Within r2SCAN, a Ga atom (bonded to 4 O; 3.90 Å from the defect) at an O vacancy (charge +2; the missing O was bonded to 1 In, 1 Ga and 1 Zn; nearest metals In at 1.9 Å, Zn at 2.0 Å, Ga at 2.5 Å, Ga at 3.1 Å and Ga at 3.3 Å) in non-crystalline InGaZnO4 formed by cooling at 270 kelvin per picosecond (remark: such values missed their lab check; a learned potential made the glass) is found to have a C_Q(⁷¹Ga) of 14.8 MHz and a quadrupolar asymmetry of 0.23.
A Ga atom (bonded to 4 O; to 5 O without the defect; 2.17 Å from the defect) at an O vacancy (charge 0; the missing O was bonded to 3 Ga; nearest metals Ga at 1.5 Å, Ga at 1.6 Å, Ga at 2.2 Å, Ga at 3.5 Å and Ga at 3.9 Å) in amorphous In-Ga oxide (In:Ga = 1:5) was studied in HSE06 on r2SCAN geometries (remark: such values missed their lab check; a learned potential made the glass), where its C_Q(⁷¹Ga) equals -13.4 MHz.
A Ga atom (bonded to 5 O at 1.86 to 2.30 Å) in amorphous In-Ga oxide (In:Ga = 2:1) (defect-free, quenched sample 1) was studied in r2SCAN with semicore states (remark: such values missed their lab check; a learned potential made the glass), where its C_Q(⁷¹Ga) equals -24.2 MHz.
Within LAK on r2SCAN geometries, a Ga atom (bonded to 5 O at 1.89 to 2.06 Å) in amorphous Ga2O3 (defect-free, quenched sample 1) (remark: such values missed their lab check; a learned potential made the glass) is found to have a C_Q(⁷¹Ga) of -6.8 MHz.
Within r2SCAN with semicore states, a Ga atom (bonded to 4 O at 1.82 to 1.88 Å) in amorphous In-Ga-Zn oxide (In:Ga:Zn = 2:2:1) (defect-free, quenched sample 1) (remark: such values missed their lab check; a learned potential made the glass) is found to have a C_Q(⁷¹Ga) of 13.4 MHz.
A Ga atom (bonded to 4 O; 3.65 Å from the defect) at interstitial H (charge -1; as a hydroxyl; nearest metals In at 2.8 Å, In at 2.8 Å, In at 2.9 Å, In at 3.0 Å and In at 3.1 Å) in amorphous In-Ga-Zn-O (In:Ga:Zn = 2:1:1) was studied in LAK on r2SCAN geometries (remark: such values missed their lab check; a learned potential made the glass; it may ionize in a larger cell; metals trap two of the electrons, and in HSE06 such forms are almost never as stable as charge +1; includes a lasting rearrangement of the glass), where its C_Q(⁷¹Ga) equals -12.0 MHz.
A Ga atom (bonded to 4 O; 2.55 Å from the defect) at interstitial H (charge +1; as a hydroxyl; nearest metals Ga at 2.6 Å, In at 2.6 Å, Ga at 2.7 Å, In at 2.8 Å and In at 3.0 Å) in amorphous In-Ga-Zn oxide (In:Ga:Zn = 2:3:1) was studied in HSE06 on r2SCAN geometries (remark: such values missed their lab check; a learned potential made the glass), where its C_Q(⁷¹Ga) equals -25.6 MHz.
A Ga atom (bonded to 5 O; 2.48 Å from the defect) at interstitial H (charge +1; as a hydroxyl; nearest metals Zn at 2.3 Å, In at 2.4 Å, Ga at 2.5 Å, Zn at 2.7 Å and In at 3.0 Å) in amorphous In-Ga-Zn-O (In:Ga:Zn = 4:2:3) was studied in r2SCAN (remark: such values missed their lab check; a learned potential made the glass; includes a lasting rearrangement of the glass), where its C_Q(⁷¹Ga) equals 14.0 MHz and its quadrupolar asymmetry equals 0.89.
Within r2SCAN, a Ga atom (neighbours O at 1.89, 1.98, 2.06 and 2.18 Å; H at 1.65 Å; nearest metal Zn at 2.81 Å; 1.65 Å from the defect) at interstitial H (charge -1; as H on metal; nearest metals Ga at 1.6 Å, Zn at 2.0 Å, Ga at 2.6 Å, Ga at 2.9 Å and Ga at 3.0 Å) in amorphous In-Ga-Zn-O (In:Ga:Zn = 1:3:2) (remark: such values missed their lab check; a learned potential made the glass; usually not the lowest form at this charge) is found to have a C_Q(⁷¹Ga) of 25.2 MHz and a quadrupolar asymmetry of 0.49.
A Ga atom (bonded to 4 O; 3.96 Å from the defect) at an O vacancy holding one H (charge -1; as H on metal; the missing O was bonded to 1 In, 1 Ga and 1 Zn; nearest metals Ga at 2.1 Å, Zn at 2.3 Å, Zn at 3.1 Å, In at 3.4 Å and Zn at 3.5 Å) in amorphous In-Ga-Zn-O (In:Ga:Zn = 1:3:6) was studied in r2SCAN (remark: such values missed their lab check; a learned potential made the glass; it may ionize in a larger cell; metals trap two of the electrons, and in HSE06 such forms are almost never as stable as charge +1), where its C_Q(⁷¹Ga) equals -18.4 MHz and its quadrupolar asymmetry equals 0.64.
A Ga atom (bonded to 4 O; 3.96 Å from the defect) (the lower in coupling of 2 such) at an O vacancy holding two H (charge 0; as two H on metals; the missing O was bonded to 3 In and 1 Zn; nearest metals In at 2.1 Å, Zn at 2.3 Å, In at 2.5 Å, In at 2.6 Å and Zn at 3.4 Å) in amorphous In-Ga-Zn-O (In:Ga:Zn = 1:1:2) was studied in HSE06 on r2SCAN geometries (remark: such values missed their lab check; a learned potential made the glass; includes a lasting rearrangement of the glass), where its C_Q(⁷¹Ga) equals -15.9 MHz.
Within HSE06 on r2SCAN geometries, a Ga atom (bonded to 4 O; 3.34 Å from the defect) at an O vacancy (charge +2; the missing O was bonded to 2 In and 1 Ga; nearest metals In at 2.1 Å, Ga at 2.5 Å, In at 2.6 Å, In at 3.2 Å and In at 3.3 Å) in amorphous In-Ga mixed oxide with a molar In-to-Ga ratio of 1:1 (remark: such values missed their lab check; a learned potential made the glass; includes a lasting rearrangement of the glass) is found to have a C_Q(⁷¹Ga) of 10.8 MHz.